Calculated properties

MACE-MPA-0 (machine-learned potential) predicts that rhombohedral BaGa2ZrO6 (R32) has a heat of formation of -2.40 eV atom⁻¹.
PBE+D3(BJ) predicts that hexagonal MoWSe4 (P-6m2) has a heat of formation of -0.62 eV atom⁻¹.
DFT-PBEsol predicts that Al3P2Sb (Imm2) (remark: doubtful: it includes the strain energy of another functional's geometry) has a heat of formation of -0.38 eV atom⁻¹.
rSCAN gives monoclinic Sc2AlGa3N6 (P2/m) (remark: doubtful: it includes the strain energy of another functional's geometry) a heat of formation of -1.00 eV atom⁻¹.
PBE+U predicts that orthorhombic SrCaMnF6 (Aea2) has a heat of formation of -3.80 eV atom⁻¹.
WC predicts that MoNb2N3 (Immm) (remark: doubtful: it includes the strain energy of another functional's geometry) has a heat of formation of -1.06 eV atom⁻¹.
AM05 predicts that Li6CSe (R-3m) has a heat of formation of -0.17 eV atom⁻¹.
MACE-MPA-0 (machine-learned potential) predicts that Ti2STe3 (P3m1) (remark: doubtful: it includes the strain energy of another functional's geometry) has a heat of formation of -0.78 eV atom⁻¹.
DFT-PBEsol gives tetragonal HfVN2 (P4/mmm) (ferromagnetic) a heat of formation of -1.51 eV atom⁻¹.
SCAN gives Sr2ZrSnO6 (P4/mmm) (remark: doubtful: it includes the strain energy of another functional's geometry) a heat of formation of -3.08 eV atom⁻¹.
DFT (LDA) predicts that trigonal Fe3Co4Ni2Si3 (P-3m1) (remark: doubtful: it includes the strain energy of another functional's geometry) has a heat of formation of -0.33 eV atom⁻¹.
DFT-PBE predicts that cubic Mg3ZnO4 (Pm-3m) has a heat of formation of -2.33 eV atom⁻¹.
PBE+D3(BJ) gives rhombohedral Al5PAsSb3 (R3m) a heat of formation of -0.19 eV atom⁻¹.
DFT-r2SCAN predicts that Bi8Se3Te (P3m1) (remark: doubtful: it includes the strain energy of another functional's geometry) has a heat of formation of -0.14 eV atom⁻¹.
DFT-PBEsol gives PbSi3C4 (Amm2) a heat of formation of 0.33 eV atom⁻¹.
DFT-r2SCAN gives Ta2ZrC3 (Immm) a heat of formation of -0.87 eV atom⁻¹.
DFT-PBEsol predicts that SrAl2NbO6 (R32) (remark: doubtful: it includes the strain energy of another functional's geometry) has a heat of formation of -2.70 eV atom⁻¹.
DFT (LDA) gives rhombohedral MgCdZn4O6 (R3) a heat of formation of -1.84 eV atom⁻¹.
DFT-PBE gives monoclinic PdNi3Ag2Sn2 (Pm) a heat of formation of -0.08 eV atom⁻¹.
DFT-PBEsol predicts that triclinic Hf3ZrO8 (P-1) (P-1 ordered phase, 46% dissimilar pairs) has a heat of formation of -3.66 eV atom⁻¹.
PET-OMat-S (machine-learned potential) predicts that A15 Ti3Hg (Pm-3n) has a heat of formation of -0.10 eV atom⁻¹.
DFT-PBE predicts that trigonal Sc5TiN6 (P-3m1) has a heat of formation of -1.89 eV atom⁻¹.
SevenNet-l3i5 (machine-learned potential) gives hexagonal NbMo2VS8 (P-6m2) (remark: doubtful: it includes the strain energy of another functional's geometry) a heat of formation of -0.88 eV atom⁻¹.
PBE+D3(BJ) gives RbNaO8Cl2 (R3m) a heat of formation of -0.60 eV atom⁻¹.
DFT-PBE predicts that monoclinic Hg2SSe (Cm) (remark: doubtful: it includes the strain energy of another functional's geometry) has a heat of formation of -0.15 eV atom⁻¹.
DFT (LDA) predicts that Pt3NiSi4 (R3) (remark: doubtful: it includes the strain energy of another functional's geometry) has a heat of formation of -0.43 eV atom⁻¹.
SevenNet-l3i5 (machine-learned potential) predicts that Fe2CoNi (P2/m) has a heat of formation of -0.07 eV atom⁻¹.
DFT-PBEsol gives Pt3Zn3Sn2 (Pmm2) a heat of formation of -0.31 eV atom⁻¹.
PET-MAD-S 1.6 (machine-learned potential) predicts that trigonal TaSiC2 (P3m1) has a heat of formation of -0.13 eV atom⁻¹.
MACE-MPA-0 (machine-learned potential) predicts that Hf2Zr2SnS10 (R-3m) has a heat of formation of -1.07 eV atom⁻¹.
PBE+D3 predicts that tetragonal Mg4NSbBr2 (I-4m2) has a heat of formation of -0.71 eV atom⁻¹.
DFT-PBEsol gives trigonal GeSiCSn (P3m1) a heat of formation of 0.38 eV atom⁻¹.